Computed values

We ran DFT-r2SCAN on vacancy-mediated K diffusion in Ni₂Al₃ [P3̄m1] (on Al's site, paired with a vacancy of Al) (remark: not checked against measurements; the host rearranges differently round the pair and the lone vacancy) and found that its solute–vacancy binding energy (positive = attractive) is 3.66 eV.